Computed values

With r²SCAN, we obtain for La2MnIr4P3 (P-4m2) a formation energy of -1.02 eV/atom.
Calculations on Ag2Cl6ITl (#1) with r2SCAN+rVV10 yield a formation energy of -0.67 eV/atom.
With r²SCAN, we obtain for MoRh6Sc (#123) a formation energy of -0.48 eV/atom.
With r2SCAN+U+rVV10, we obtain for Br5CoCs3 (#140) a formation energy of -1.64 eV/atom.
Calculations on Ir5La2P3 (#72) with r²SCAN yield a formation energy of -1.00 eV/atom.
With r²SCAN, we obtain for Al2Hf3In3 (#189) a formation energy of -0.27 eV/atom.
With r²SCAN, we obtain for CaAu11Ga (C2/m) a formation energy of -0.23 eV/atom.
Calculations on PdAuIn4 (P4/mmm) with r²SCAN yield a formation energy of -0.40 eV/atom.
With r²SCAN, we obtain for LaN2Ta (#62) a formation energy of -1.46 eV/atom.
Calculations on CeNa3Pa2Te6 (#12) with r2SCAN+rVV10 yield a formation energy of -1.21 eV/atom.
With r²SCAN, we obtain for Ca2Pd2Cd (Immm) a formation energy of -0.68 eV/atom.
Calculations on SrIn3Al (I4mm) with r²SCAN yield a formation energy of -0.37 eV/atom.